Q: What does r2SCAN meta-GGA give for the (010) surface of Sc3Sb2Te (C2/m) (12.3 Å film)?
A: The density of states N(E) averaged over approximately E<sub>F</sub> ± 0.2 eV is 0.647 states/eV per atom.

Q: What does r2SCAN meta-GGA give for RhRuHf<sub>2</sub> (Fm-3m, cubic)?
A: The density of states N(E) averaged over approximately E<sub>F</sub> ± 0.2 eV is 0.747 states/eV per atom and the mean carrier speed at the Fermi energy is 4.274 10⁵ m/s.

Q: What does r2SCAN meta-GGA give for the (101) face of Nb<sub>4</sub>Ta<sub>5</sub>Zr (P4/mmm, tetragonal) (9.7 Å film)?
A: The density of states N(E) averaged over approximately E<sub>F</sub> ± 0.2 eV is 1.024 states/eV per atom.

Q: What does GGA-PBEsol give for the (001) face of Rh<sub>2</sub>Ta (I4<sub>1</sub>/amd, tetragonal) (12.0 Å film)?
A: The density of states N(E) averaged over approximately E<sub>F</sub> ± 0.2 eV is 0.571 states/eV per atom.

Task: estimate the GGA-PBEsol result for a (10-11) film of Ta7Cr6 (about 8 Å thick, with Fe for the outermost Cr).
Answer: density of states N(E) averaged over approximately E<sub>F</sub> ± 0.2 eV 1.197 states/eV per atom, spin polarization around the Fermi energy 1.12 % and maximum spin magnetic moment on a single atom 1.922 Bohr magnetons

Task: estimate the r2SCAN meta-GGA result for the (001) face of Cu<sub>6</sub>Au<sub>5</sub>Mn (Immm, orthorhombic) (5.9 Å film).
Answer: density of states N(E) averaged over approximately E<sub>F</sub> ± 0.2 eV 0.372 states/eV per atom and maximum spin magnetic moment on a single atom 4.188 Bohr magnetons

Task: estimate the HISS result for the (10-10) surface of Pt3Cu2 (P-3m1) (9.4 Å film).
Answer: density of states N(E) averaged over approximately E<sub>F</sub> ± 0.2 eV 0.391 states/eV per atom

Q: What does GGA-PBEsol give for the (100) face of AlAg<sub>2</sub>Sc<sub>2</sub> (Cmmm, orthorhombic) (8.8 Å film)?
A: The density of states N(E) averaged over approximately E<sub>F</sub> ± 0.2 eV is 0.985 states/eV per atom.